First-principles data

tetragonal InY₈Se₄ [I4/m, #87]
functional: r²SCAN+rVV10
average net Bader charge per Y atom: 1.12 e
average net Bader charge per In atom: -2.19 e
average net Bader charge per Se atom: -1.69 e

tetragonal Pd₃IrMg₄ [P4/mmm, #123]
functional: r²SCAN
average net Bader charge per Mg atom: 1.59 e
average net Bader charge per Ir atom: -1.93 e
average net Bader charge per Pd atom: -1.48 e

tetragonal Cu₂AgRb₂F₇ [I4/mmm, #139]
functional: r²SCAN+U
average net Bader charge per Rb atom: 0.90 e
average net Bader charge per Ag atom: 0.82 e
average net Bader charge per Cu atom: 1.45 e
average net Bader charge per F atom: -0.79 e

triclinic C₁₇H₁₇FO₂ [P1̄, #2]
functional: r²SCAN+rVV10
average net Bader charge per C atom: 0.13 e
average net Bader charge per H atom: 0.05 e
average net Bader charge per O atom: -1.20 e
average net Bader charge per F atom: -0.70 e